Al₈V₇O₂₈B in P1; HSE06; calculated bandgap energy: 2.21 eV
Sc₃SbTe₂ in Immm; r2SCAN+rVV10 (remark: 94% if the elements aren't told apart); proportion of the equilibrium particle surface occupied by the dominant facet type: 60 %
HgCs₂ in P3̄m1; r2SCAN; enthalpy of formation: -0.12 eV per atom
HfZr2PS4 in R-3m, (0001) surface; r2SCAN; surface energy γ: 0.04 J/m2
IrSc₄BiSb₄I₃₀ in P1; r2SCAN+rVV10; volume per atom: 39.8 A^3/atom
Nb₂Si₂AsP in Pmma; r2SCAN; volume per atom: 15.7 A^3/atom
Ta3Au4N2 in P63/mmc; r2SCAN; enthalpy of formation: -0.60 eV per atom
Bi₇AlPd₁₆ in I4mm; r2SCAN; volumetric mass density: 12.16 g/cm^3; cohesive energy (E_coh): 3.82 eV per atom; electronic DOS g(EF): 0.376 per eV per atom
Na10LiAl11O22 in Cm; r2SCAN; shear modulus μ: 47 GPa; Young's modulus: 119 GPa
K5Au3Hf4O12 in P-62m; r2SCAN; magnetization M: 0.00 Bohr magnetons per atom
K₁₂SiTe₃F₁₀ in Im3̄m; G0W0 with the Bethe-Salpeter equation (from r2SCAN); calculated optical gap E_opt from G_0W_0 plus the Bethe-Salpeter equation: 4.24 eV; energy of the lowest-lying direct excitonic state at the G₀W₀+BSE level: 4.24 eV; calculated binding energy of the exciton associated with the optical gap: 0.61 eV
WSi₂O₇ in P4bm; r2SCAN; shear modulus μ: 46 GPa; Young's modulus: 117 GPa
Al₂NiNa in Cmcm; r2SCAN; magnetization M: 0.00 Bohr magnetons per atom
AlBe₁₀Cl₃F₂₀ in C2; r2SCAN; magnetization M: 0.00 Bohr magnetons per atom
AuRbCl₄(1 0 1) in C2/c; r2SCAN+rVV10; surface energy γ: 0.22 J/m2
AlZnAsTe in P4̄2₁m; DD-r2SCANH with spin-orbit coupling; smallest vertical gap relative to the band gap Eg, both from DD-r2SCANH: 0.00 eV